First-principles data

At the r²SCAN+rVV10 level, Hf(NMe2)4 adsorbed on hydroxylated MgO(111), with 13.1 bridging OH per nm² (molecular adsorption, coverage 1.09 nm⁻²) shows a slab deformation energy of 0.73 eV, a distortion energy of the adsorbate, E_dist,ads of 1.05 eV, an interaction energy of the deformed adsorbate and surface of -2.70 eV and a nonlocal vdW term of the adsorption energy of -0.90 eV. At the r²SCAN+rVV10 level, CoCp2 adsorbed on bare Cu(100) (molecular adsorption, coverage 0.99 nm⁻²) shows a slab deformation energy of 0.02 eV, a distortion energy of the adsorbate, E_dist,ads of 0.05 eV, an interaction energy of the deformed adsorbate and surface of -1.30 eV and a nonlocal vdW term of the adsorption energy of -0.56 eV. According to r²SCAN+rVV10, GaEt3 adsorbed on aminated monoclinic HfO2(001), with 3.8 bridging NH2 and 3.8 bridging OH per nm² (molecular adsorption, coverage 0.95 nm⁻²) (remark: the surface is metastable, as it has a lower form) has a slab deformation energy of 0.16 eV, a distortion energy of the adsorbate, E_dist,ads of 0.51 eV, an interaction energy of the deformed adsorbate and surface of -1.93 eV and a nonlocal vdW term of the adsorption energy of -0.67 eV. At the r²SCAN+rVV10 level, atomic Br adsorbed on Si(111), with one H on each top Si atom (coverage 0.87 per nm²) shows a slab deformation energy of 1.78 eV, an interaction energy of the deformed adsorbate and surface of -2.82 eV, a nonlocal vdW term of the adsorption energy of -0.14 eV, an adsorption ΔZPE of 0.02 eV and an ω_max of the adsorbate (harmonic) of 338 cm^-1.